Simulation summary

rocksalt TaC (#225), (100) face; DFT (LDA); surface energy: 1.98 J/m² [experiment: TaC (phase not stated): mean surface energy = 1.29 J/m² (1373 K)]
AlCd₂LiTe₄ (#82), (102) face; DFT-r2SCAN (remark: may be polar); surface energy: 0.42 J/m²
Pb₃Pd₅ (#59), (001) face; DFT-r2SCAN; surface energy: 0.84 J/m²
Bi₁₄Au₁₄Ba₁₃ (#147), (01-11) face; DFT-r2SCAN; surface energy: 0.50 J/m²
FeTlO₃ (#62), (120) face; r²SCAN+U; surface energy: 1.09 J/m²
Co₂As₂TeSe (#4), (100) face, spin polarization neglected; r²SCAN+rVV10; surface energy: 1.16 J/m²
CaPbS2 (Fd-3m), (100) surface; r²SCAN+rVV10; surface energy: 0.49 J/m²
Y2Po3 (Fddd), (001) surface; DFT-r2SCAN; surface energy: 0.35 J/m²
AlMn₂O₆ (#136), (210) face; DFT-r2SCAN; surface energy: 1.10 J/m²
Ba7YF17 (F-43m), (111) surface; DFT-r2SCAN; surface energy: 0.39 J/m²
AlIn₃P₄ (#215), (210) face; DFT-r2SCAN; surface energy: 1.04 J/m²
IrNiGe₂ (#11), (011) face, spin polarization neglected; r²SCAN+rVV10; surface energy: 1.73 J/m²